Computed values

DFT (r2SCAN) predicts that Zn2Pd3Mg in P4/mmm, no. 123 has a mean interband ε2 from 800 to 2500 nm of 23.

hybrid DFT (HSE06) gives Ag2Ca2F7 in C2/m, no. 12 a sizes of the largest moments within atomic spheres (Ag) of 0.29 μB and a sizes of the largest moments within atomic spheres (F) of 0.21 μB.

DFT (r2SCAN) predicts that AuBaGe3 in I4mm, no. 107 has a mean Bader basin volume (Ba) of 25.4 Å³, a mean Bader basin volume (Au) of 25.4 Å³ and a mean Bader basin volume (Ge) of 21.0 Å³.

r²SCAN+rVV10 gives SnAg7Te6 in R3, no. 146 a plasma frequency of 2.46 eV, a rms Fermi velocity of 3.70 ×10⁵ m/s, a resistivity times mean free path of 32.5 ×10⁻¹⁶ Ω m², a lowest plasma frequency of 1.80 eV, a highest plasma frequency of 2.73 eV and a resistivity times mean free path along best axis of 27.2 ×10⁻¹⁶ Ω m².

r²SCAN+U gives Ag2CuO2 in Immm a states at the Fermi level of 0.13 per eV per atom.

r²SCAN+rVV10 gives In5P3S3 in Pmm2, no. 25 a nearest neighbours (In–S) of 2.40 Å and a nearest neighbours (In–P) of 2.52 Å.

r²SCAN+rVV10 gives AgCuSn2Se4 in Fmm2 an interband ε2 (0.5 eV) of 9.6, an interband ε2 (0.75 eV) of 7.0, an interband ε2 (1 eV) of 8.5, an interband ε2 (1.25 eV) of 7.9, an interband ε2 (1.5 eV) of 4.9 and an interband ε2 (2 eV) of 4.1.

r²SCAN+rVV10 predicts that LaRhTe in F-43m has a mean Bader basin volume (La) of 21.9 Å³, a mean Bader basin volume (Rh) of 21.5 Å³ and a mean Bader basin volume (Te) of 32.1 Å³.